Simulation summary

We ran ωB97X-D3(BJ) on an intermediate of the gas-phase reaction Hf(CH3)2Cp2 + HOSiH2OSiH2OH → Hf(OSiH2OSiH2OH)(CH3)2Cp + CpH (singlet, whose only reacting bonds are the old H-O and the new H-C; path: direct proton transfer from the second OH; second reactant: a molecular model of a pair of neighbouring silanols; surface modeled: silica) and found that its interatomic distance R(Hf-C) for the bond cleaved during the reaction is 4.57 angstrom, its hafnium-carbon bond order from Mayer analysis for the bond that the reaction breaks is 0.00, its H-O distance (shorter bond that the reaction breaks) is 0.97 Å, its H-O Mayer bond order (shorter bond that the reaction breaks) is 0.86, its H-O distance (longer bond that the reaction breaks) is 2.54 Å and its H-O Mayer bond order (longer bond that the reaction breaks) is 0.00.

When the gas-phase ligand-exchange reaction HfCl₄ + Ga(CH₃)₃ → Hf(CH₃)Cl₃ + Ga(CH₃)₂Cl is calculated with ωB97X-D3(BJ), the Hf-C distance (new bond, first product) is 2.17 angstrom, the MBO(Hf–C) for the new bond in the first product is 1.10, the Hirshfeld charge q(Hf) in the first product is 0.68 e, the distance between the newly bonded Ga and Cl atoms in the second product is 2.17 angstrom, the Mayer bond order between the newly bonded Ga and Cl atoms in the second product is 1.04 and the Hirshfeld partial charge q(Ga) in the second product is 0.53 e.